trigonal Pt3SSe5 (space group P3m1), +1% biaxial strain in the (0001) plane | rev-vdW-DF2 | density of states within about 0.2 eV of the Fermi level: 0.225 states/eV per atom | energy relative to the unstrained cell: 2.326 meV/atom | mean in-plane stress, positive in tension: 1.738 GPa
Hf3Bi (space group P63/mmc) | AM05 | density of states within about 0.2 eV of the Fermi level: 1.245 states/eV per atom